First-principles data

Within r²SCAN+U shifted to the HSE06 gap, Zn2VO(PO4)2 (I4cm) is found to have a n_o(589 nm) of 1.66 and an index of refraction along c at a wavelength of 589 nm of 1.75.

SrPtSeO6 (P312) was studied in r²SCAN shifted to the HSE06 gap, where its n_o(589 nm) equals 2.20 and its index of refraction along c at a wavelength of 589 nm equals 1.96.

KInF4 (Pnma) was studied in r²SCAN shifted to the HSE06 gap, where its real part of the refractive index for E ∥ a at 589 nm equals 1.44, its b-axis refractive index at 589 nm equals 1.42 and its index of refraction along c at a wavelength of 589 nm equals 1.42.

Within r²SCAN+rVV10 shifted to the HSE06 gap, C10H14O4Pd (P2_1/c) is found to have a n(589 nm) at 7° from c of 1.70, a b-axis refractive index at 589 nm of 1.84 and a n (λ = 589 nm, E nearly ⊥ bc) of 1.96.

Within r²SCAN shifted to the HSE06 gap, alpha-caesium perrhenate is found to have a n_o(589 nm) of 1.80 and an index of refraction along c at a wavelength of 589 nm of 1.79.

the sodium magnesium tin chloride NaMgSnCl6 (P-31c) was studied in r²SCAN+rVV10 shifted to the HSE06 gap, where its n_o(589 nm) equals 1.92 and its index of refraction along c at a wavelength of 589 nm equals 1.87.

When MnS2 (hauerite, Pa-3) is measured, the refractive index is 2.69 (at 671 nm). manganese disulphide (P-3m1) was studied in r²SCAN+rVV10 shifted to the HSE06 gap, where its n_o(589 nm) equals 4.35 and its index of refraction along c at a wavelength of 589 nm equals 3.63.

Within r²SCAN shifted to the HSE06 gap, aluminium antimonate (Pnc2) is found to have a real part of the refractive index for E ∥ a at 589 nm of 1.93, a b-axis refractive index at 589 nm of 1.88 and an index of refraction along c at a wavelength of 589 nm of 1.89.

the barium calcium bromide BaCa3Br8 (R-3m) was studied in r²SCAN+rVV10 shifted to the HSE06 gap, where its n_o(589 nm) equals 1.81 and its index of refraction along c at a wavelength of 589 nm equals 1.77.

Within r²SCAN shifted to the HSE06 gap, the cesium potassium neptunium oxide CsK2NpO4 (C2/m) is found to have a refractive index at 589 nm in a direction 26° from the a axis of 1.72, a n(589 nm) at 35° from c of 1.89 and a b-axis refractive index at 589 nm of 1.97.

Within r²SCAN+rVV10 shifted to the HSE06 gap, the calcium tin nitride CaSn2N2 (R-3m) is found to have a n_o(589 nm) of 3.55 and an index of refraction along c at a wavelength of 589 nm of 3.02.

the potassium lithium vanadium oxide K2LiVO4 (Cmc2_1) was studied in r²SCAN shifted to the HSE06 gap, where its real part of the refractive index for E ∥ a at 589 nm equals 1.76, its b-axis refractive index at 589 nm equals 1.77 and its index of refraction along c at a wavelength of 589 nm equals 1.77.

yttrium cyanamide (C2/m) was studied in r²SCAN shifted to the HSE06 gap, where its b-axis refractive index at 589 nm equals 1.80, its refractive index at 589 nm in a direction 4° from the a axis equals 1.85 and its refractive index n for 589 nm light polarised almost normal to the a–b plane equals 2.64.

Within r²SCAN+U shifted to the HSE06 gap, the manganese indium gallium oxide MnInGaO4 (Imma) is found to have a real part of the refractive index for E ∥ a at 589 nm of 2.03, a b-axis refractive index at 589 nm of 2.07 and an index of refraction along c at a wavelength of 589 nm of 2.06.

palladium(II) diphosphate (C2/m) was studied in r²SCAN shifted to the HSE06 gap, where its refractive index at 589 nm in a direction 31° from the a axis equals 1.72, its n(589 nm) at 54° from c equals 2.14 and its b-axis refractive index at 589 nm equals 2.14.

NiO6PdTe (P4_2nm) was studied in r²SCAN+U shifted to the HSE06 gap, where its n_o(589 nm) equals 3.02 and its index of refraction along c at a wavelength of 589 nm equals 3.20.